First-principles data

crystal, space group, method, result
K₄Co₃F₁₂, "C2/m, #12", r2SCAN+U, energy above hull 4 meV/atom; density 3.60 g/cm³
Y₂CrO₅, "Pnma, #62", r2SCAN+U, elastic constant (C11) 197 GPa; elastic constant (C12) 87.4 GPa; elastic constant (C13) 105 GPa; elastic constant (C22) 290 GPa; elastic constant (C23) 109 GPa; elastic constant (C33) 223 GPa
PdAu2Bi, Pmmn, r2SCAN, field gradient Vzz (Pd) -1.98 ×10²¹ V/m²; field gradient's asymmetry (Pd) 0.94; quadrupole coupling size (Pd) 31.7 MHz; highest NQR line (Pd) 8.46 MHz; field gradient Vzz (Bi) -19.8 ×10²¹ V/m²; field gradient's asymmetry (Bi) 0.98
C₈H₁₂O₂S, "P2₁, #4", r2SCAN+rVV10, electron mass (along b) 3.0 m_e; electron mass (at 10° from the normal to the bc plane) 5.3 m_e; electron mass (at 10° from c) 6.6 m_e